Within DFT (r2SCAN), MoTaO [C2] is found to have a density of 11.54 g/cm3, a crystal binding energy relative to isolated atoms of 6.96 eV atom⁻¹ and a density of states at the Fermi energy of 0.267 per eV per atom. Within DFT (r2SCAN), potassium metagallate [I-42d] is found to have a density of 3.88 g/cm3, an E_hull (compound itself excluded from the hull) of -125 meV/atom and a crystal binding energy relative to isolated atoms of 4.36 eV atom⁻¹. As measured, KGaO2 (Pbca) has a density of 3.78 g/cm³. YAlB2O6 [R-3] was studied in r2SCAN+U, where its density equals 3.98 g/cm3. Within DFT (r2SCAN), Co5V7H10 [P4/mmm] is found to have a density of 6.30 g/cm3, an E_hull (compound itself excluded from the hull) of 80 meV/atom, a crystal binding energy relative to isolated atoms of 3.76 eV atom⁻¹ and a density of states at the Fermi energy of 0.53 per eV per atom. boron bismuthide [P2_1/m] was studied in r2SCAN+rVV10, where its density equals 8.88 g/cm3, its E_hull (compound itself excluded from the hull) equals 87 meV/atom, its crystal binding energy relative to isolated atoms equals 4.34 eV atom⁻¹ and its density of states at the Fermi energy equals 0.27 per eV per atom. Mn2AlC [R-3m] was studied in DFT (PBEsol), where its density equals 5.79 g/cm3 and its E_hull (compound itself excluded from the hull) equals 23 meV/atom. Ti3Al2O5 [P-1] was studied in r2SCAN+U, where its density equals 4.30 g/cm3, its E_hull (compound itself excluded from the hull) equals 92 meV/atom and its density of states at the Fermi energy equals 0.07 per eV per atom. In3CuSi2 [Cmcm] was studied in DFT (r2SCAN), where its density equals 5.91 g/cm3, its E_hull (compound itself excluded from the hull) equals 60 meV/atom, its crystal binding energy relative to isolated atoms equals 3.38 eV atom⁻¹ and its density of states at the Fermi energy equals 0.26 per eV per atom. Within DFT (r2SCAN), CrGe2 [P4/mmm] is found to have a density of 6.97 g/cm3, an E_hull (compound itself excluded from the hull) of 101 meV/atom, a crystal binding energy relative to isolated atoms of 3.65 eV atom⁻¹ and a density of states at the Fermi energy of 0.21 per eV per atom. Within DFT (r2SCAN), TiPtO4 [P2_1/c] (without spin polarization) is found to have a density of 7.94 g/cm3 and a crystal binding energy relative to isolated atoms of 5.58 eV atom⁻¹. Hf3P4 [Pm] was studied in r2SCAN+rVV10, where its density equals 9.02 g/cm3, its E_hull (compound itself excluded from the hull) equals 65 meV/atom, its crystal binding energy relative to isolated atoms equals 6.11 eV atom⁻¹ and its density of states at the Fermi energy equals 0.23 per eV per atom. Within DFT (r2SCAN), Co2GeS4 [Pnma] is found to have a density of 4.59 g/cm3, an E_hull (compound itself excluded from the hull) of 81 meV/atom, a crystal binding energy relative to isolated atoms of 4.00 eV atom⁻¹ and a density of states at the Fermi energy of 0.16 per eV per atom.